Computed values

Compound, Space group, Case, Functional, Remark, Result
Nb2Ru, P-3m1, keeping the Hf2Ru lattice, r²SCAN, without LO-TO splitting, maximum zone-center phonon frequency (no LO-TO splitting) 206 cm-1
BSb, R-3m, -, LDA (VWN), -, calculated energy gap 0.0 eV
K2InH5, P4/mmm, -, r2SCAN+D3(BJ), without LO-TO splitting, maximum zone-center phonon frequency (no LO-TO splitting) 1467 cm-1
Rh3NiGa2, P-3m1, under +0.75% shear between [0001] and [11-20], r²SCAN, doubtful: two programs disagree under PBEsol, spin polarization around the Fermi energy -60.97 %